Calculated properties

| Crystal | Space group | Case | Theory | Remark | top zone-centre optical mode [1/cm] |
|---|---|---|---|---|---|
| ordered Ga0.4Al0.6N | Imm2 | at 20 GPa | DFT (PBEsol) | without LO-TO splitting | 846 |
| CsRbLi2Zn2O4 | C222 | +2% strain applied along the [001] axis | r2SCAN+D3(BJ)-ATM | without LO-TO splitting | 562 |
| BaSrCa2P2O | I4mm | +0.5% uniaxial strain along [001] | HISS | without LO-TO splitting | 400 |
| BaCaCu2Ag2 | P-3m1 | - | HSE06 hybrid DFT | without LO-TO splitting | 173 |
| AsH | Ama2 | - | r2SCAN+D3(BJ) | without LO-TO splitting | 2171 |
| LaInF6 | Fm-3m | - | SevenNet-l3i5 (machine-learned potential) | without LO-TO splitting | 591 |
| Be4CdTe5 | I-4m2 | +0.8% strain applied along the [001] axis | PET-OMat-S (machine-learned potential) | without LO-TO splitting | 505 |
| Ga3SbN3As | P3m1 | with the lattice vectors of Ga3AlN3As | r2SCAN meta-GGA | without LO-TO splitting | 761 |
| Ti2VC2Si | P3m1 | - | DFT (PBEsol) | without LO-TO splitting | 699 |
| MgZrSiO5 | Cc | - | r2SCAN meta-GGA | without LO-TO splitting | 986 |
| HfRh2Al | Fm-3m | - | r2SCAN meta-GGA | without LO-TO splitting | 267 |
| AlRuPdIn | F-43m | - | PET-OMat-S (machine-learned potential) | without LO-TO splitting | 230 |
| LaTaNbPt2 | I-4m2 | - | DFT (PBEsol) | without LO-TO splitting | 174 |
| BeCuAlSe3 | Cm | - | r2SCAN meta-GGA | without LO-TO splitting | 513 |
| HfNi5 | Cmmm | with the lattice vectors of HfPd5 | MACE-MPA-0 (machine-learned potential) | without LO-TO splitting | 124 |
| YZrSnC | P-3m1 | - | PET-OMat-S (machine-learned potential) | without LO-TO splitting | 507 |